DFT results

tetragonal erbium pyrogermanate, Er-on-Ge antisite defect / r2SCAN with HSE06 band edges (remark: further charges may be stable; 4f levels left out) / transition level above valence band (0/-1): 2.16 eV / transition level below conduction band (0/-1): 3.62 eV
orthorhombic ordered Hg0.5Cd0.5Te [Pmn21, no. 31], interstitial Te (Te(i)) / HSE / transition level above valence band (+2/+1): 0.26 eV / transition level below conduction band (+2/+1): 0.46 eV / transition level above valence band (+1/0): 0.29 eV / transition level below conduction band (+1/0): 0.43 eV
cubic ordered Mg0.75Zn0.25Se [P-43m, no. 215], Se on the Zn site (SeZn) / HSE / transition level above valence band (-1/-2): 2.30 eV / transition level below conduction band (-1/-2): 0.95 eV
h-BN [P63/mmc], W on B's site / HSE / transition level above valence band (+2/+1): 0.92 eV / transition level below conduction band (+2/+1): 4.60 eV / transition level above valence band (+1/0): 3.02 eV / transition level below conduction band (+1/0): 2.50 eV / transition level above valence band (0/-1): 3.76 eV / transition level below conduction band (0/-1): 1.76 eV
YScO2Se [P21/m], Se vacancy / r2SCAN with HSE06 band edges (remark: further charges may be stable) / transition level above valence band (+2/+1): 1.60 eV / transition level below conduction band (+2/+1): 1.65 eV / transition level above valence band (+1/0): 2.35 eV / transition level below conduction band (+1/0): 0.90 eV
monoclinic Sr3P14 [P21/c, no. 14], O at the P position (OP), 4e site (0.25, 0.0, 0.68) / r2SCAN with HSE06 band edges / transition level above valence band (+1/0): 1.53 eV / transition level below conduction band (+1/0): 1.01 eV / transition level above valence band (0/-1): 1.56 eV / transition level below conduction band (0/-1): 0.98 eV / transition level above valence band (-1/-2): 1.97 eV / transition level below conduction band (-1/-2): 0.57 eV
Ca4NiO6 [R-3c], interstitial Ca / HSE (remark: further charges may be stable) / transition level above valence band (+2/+1): 1.47 eV / transition level below conduction band (+2/+1): 1.57 eV
hexagonal La2O3, missing O atom (VO) / HSE / transition level above valence band (+2/+1): 3.69 eV / transition level below conduction band (+2/+1): 1.62 eV / transition level above valence band (+1/0): 4.14 eV / transition level below conduction band (+1/0): 1.16 eV / transition level above valence band (0/-2): 5.06 eV / transition level below conduction band (0/-2): 0.25 eV
ZnGaON [Pca21], Ga vacancy / r2SCAN with HSE06 band edges (remark: further charges may be stable) / transition level above valence band (+3/+1): 1.03 eV / transition level below conduction band (+3/+1): 1.64 eV / transition level above valence band (+1/-1): 1.61 eV / transition level below conduction band (+1/-1): 1.07 eV / transition level above valence band (-1/-2): 2.37 eV / transition level below conduction band (-1/-2): 0.31 eV
orthorhombic Cs2SO4, Na at the Cs position (NaCs), 4c site (0.01, 0.25, 0.2) / r2SCAN with HSE06 band edges / transition level above valence band (+1/0): 1.14 eV / transition level below conduction band (+1/0): 5.88 eV / transition level above valence band (0/-1): 6.63 eV / transition level below conduction band (0/-1): 0.38 eV
Ba3CdTa2O9 [P-3m1], Ba vacancy, site 2d at 1/3 2/3 0.34 / HSE / transition level above valence band (0/-2): 0.89 eV / transition level below conduction band (0/-2): 4.20 eV
trigonal ordered AgIn0.5Al0.5O2 [P-3m1, no. 164], Sn at the In position (SnIn) / r2SCAN with HSE06 band edges / transition level above valence band (+1/0): 1.99 eV / transition level below conduction band (+1/0): 0.06 eV
In2O3 [Pbcn], O vacancy, site 4c at 0 0.96 0.25 / r2SCAN with HSE06 band edges (remark: further charges may be stable) / transition level above valence band (+2/+1): 2.42 eV / transition level below conduction band (+2/+1): 0.06 eV / transition level above valence band (+1/0): 2.46 eV / transition level below conduction band (+1/0): 0.01 eV
hexagonal SrAl2O4 [P63, no. 173], Mg at the Al position (MgAl), 6c site (0.02, 0.34, 0.7) / r2SCAN with HSE06 band edges / transition level above valence band (0/-1): 1.77 eV / transition level below conduction band (0/-1): 4.06 eV
In4Sn3O12 [P1], O vacancy, site 1a at 0.57 0.1 0.46 / r2SCAN with HSE06 band edges (remark: further charges may be stable) / transition level above valence band (+2/+1): 2.71 eV / transition level below conduction band (+2/+1): 0.04 eV / transition level above valence band (+1/0): 2.74 eV / transition level below conduction band (+1/0): 0.01 eV
orthorhombic YScO3 [Ibca, no. 73], interstitial Sc (Sc(i)) / HSE / transition level above valence band (0/-1): 4.99 eV / transition level below conduction band (0/-1): 0.65 eV / transition level above valence band (-1/-2): 5.17 eV / transition level below conduction band (-1/-2): 0.47 eV / transition level above valence band (-2/-3): 5.38 eV / transition level below conduction band (-2/-3): 0.25 eV